crystal; symmetry; case; method; remark; result
hydroxylated monoclinic HfO2(001) surface (7.6 bridging OH/nm²); -; Si atom (bonded to 4 F, and to O of the surface) of intact adsorbed SiF4, surface concentration Γ = 0.95 nm⁻²; HSE06 ΔSCF on r2SCAN+rVV10 geometries; not checked against measurements; core-level Si 2p3/2 binding-energy shift (relative to Si bonded to 4 F in gaseous SiF4) -3.13 eV
GaInO4Zn; #10; pair made of an In vacancy and an O vacancy, ordered cations, In-site coordination 6 O (2.19 Å mean) and O-site coordination 3 In + 1 Zn (2.12 Å mean), magnetic moment 1 μB at charge +2 and 2 μB at charge +1, metastable structure in charge state +2; HSE06; "may be a broken-symmetry spin state; one charge is never the lowest (negative U); one charge would lose its carrier to a band; the carrier's state changes on the way, so the curve is extrapolated; from an extrapolated curve; such barriers missed their lab check, and real ones can be far lower"; classical capture barrier from the configuration-coordinate curves (electron capture at charge +2) 0.80 eV
zinc-blende GeSi; -; substitutional Cr impurity at the Si site, an ordered alloy, charge -1, spin 3/2, about C3v symmetry, nucleus: Cr with 4 Ge at 2.45 to 2.46 Å, part of the defect and with the most spin; DD-PBE0 on HSE06 geometries; "not checked against measurements; may be spin-contaminated"; quadrupole coupling eQVzz/h of ⁵³Cr 30.1 MHz
unmodified nickel (111); -; ordered monolayer of the phosphonic acid C18H39O3P (R-PO(OH)2 → RPO3H* + ½ H2, R = octadecyl), coverage 4.81 molecules nm⁻², 1 per surface cell; optB88-vdW on rev-vdW-DF2 geometries; "not checked against measurements; noisy by about 0.05 eV"; work function of the uncoated surface 5.39 eV
hydroxylated anatase TiO2(001), with 4.7 terminal OH per nm²; -; "surface O atom (bonded to 2 Ti; 1.5 Å below the adsorbate-free surface's top heavy atom) beside intact adsorbed TiCl4, coverage 0.78 per nm²"; HSE06 ΔSCF on r2SCAN+rVV10 geometries; "its lab check passed, but had no case like this; the real surface's full reconstruction is left out; a bond of the surface opens"; "core-level O 1s binding energy (from the vacuum level of the adsorbate-free surface, calibrated to one measured line) 535.42 eV; core-level O 1s binding-energy shift (relative to the substrate's own line) -0.34 eV"
dissociation of adsorbed CH3CH(CH3)NCH2 into adsorbed CH3CH(CH3)NCH and H on Ni/Si-terminated NiSi(010) (b < a < c setting); -; -; harmonic transition-state theory on rev-vdW-DF2; this method missed its lab check on barriers; "log10 of the forward rate constant in s⁻¹ (200 °C) 3.9; log10 of the forward rate constant in s⁻¹ (300 °C) 5.5; log10 of the forward rate constant in s⁻¹ (400 °C) 6.7; log10 of the backward rate constant in s⁻¹ (300 °C, per site at unit coverages) 6.3; log10 of the reaction probability per collision from the gas (300 °C) 0.0"
wurtzite AlN; P63mc; S on N's site next to a vacancy of Al, charge 0, spin 1, about Cs symmetry, nucleus: S with 3 Al at 2.25 Å, part of the defect, 2.98 Å from the atom with the most spin; DD-PBE0 on HSE06 geometries; -; "quadrupole coupling eQVzz/h of ³³S 2.81 MHz; net spin on the atom (in its Voronoi cell) 0.087 electrons"
hydroxylated monoclinic ZrO2(-111) surface (4.5 bridging OH/nm²); -; "F atom (bonded to H, and to Zr of the surface; donating an H bond to O) of intact adsorbed HF, surface concentration Γ = 0.75 nm⁻²"; r2SCAN+rVV10; at best metastable, as a reacted form is lower; "bond length F-H 1.08 Å; bond length F-Zr (to the surface) 2.26 Å; hydrogen-bond length from H to its acceptor (donated to O) 1.28 Å; height above the adsorbate-free surface's top heavy atom 0.3 Å"
α-cristobalite SiO2(101) with 4.9 single silanols per nm²; -; "band of the skeletal bend at CH bonded to two C and Mg (mixed with the bend of CH bonded to two C and Mg; the higher in wavenumber of 2 such; 2 modes per cell) at the reacting site after the step O-SiMe3* + MgCp2 → O-Mg(C5H5)* + Si(C5H5)Me3 (earlier: SiMe3(NMe2) binds at O-H and loses NMe2 as HNMe2), 1.6 nm² cell"; PBEsol; "such values missed their lab check in r2SCAN+rVV10; the product may have lower forms"; harmonic wavenumber (intensity-weighted mean) 833 cm-1
the aqueous cleavage of the Si-O bond of Si(OH)3-OGe(OH)3 (a cluster model of SiGe's oxide) by water (helped by NH3); -; 3 further explicit waters, etchant at 1 mol/L, associative path; LC-ωPBE-D3(BJ)/SMD//B3LYP-D4; this method missed its lab check; "Gibbs energy of the reactant complex relative to the separated reactants (25 °C) -2.7 kJ/mol; Gibbs energy of the first transition state relative to the separated reactants (Si-O forms and H transfer, 25 °C) 52.2 kJ/mol; Gibbs energy of the intermediate relative to the separated reactants (adduct, 25 °C) 28.2 kJ/mol; Gibbs energy of the second transition state relative to the separated reactants (Si-O breaks, 25 °C) 55.6 kJ/mol; Gibbs energy of the product complex relative to the separated reactants (25 °C) 16.5 kJ/mol"
a Ga dangling bond (backed by three N) near the interface of SiO2 on the polar faces of Al0.25Ga0.75N; -; 0.6 Å into the Al0.25Ga0.75N from interface 1, the metal face, (0001), of Al0.25Ga0.75N against SiO2, total charge 0, reaction: among the atoms of Ga-H + HF, a step that breaks Ga-H and F-H and forms Al-F and H-H; RPBE; "one path at one site in one model; an end point may not be fully relaxed; not checked against measurements"; energy of the final state relative to the neutral passivated site alone and HF in the gas -0.62 eV
Cu monomer at a close-packed step on Pt(100); -; -; transition-state theory on RPBE with r2SCAN+rVV10's prefactor; the same calculation in r2SCAN+rVV10 missed its lab check on barriers; "rate per path of hopping along the step's foot (25 °C) 30000 s⁻¹; rate per path of hopping along the step's foot (100 °C) 1.4e+06 s⁻¹; rate per path of hopping along the step's foot (250 °C) 1.1e+08 s⁻¹; rate per path of hopping along the step's foot (400 °C) 1.2e+09 s⁻¹"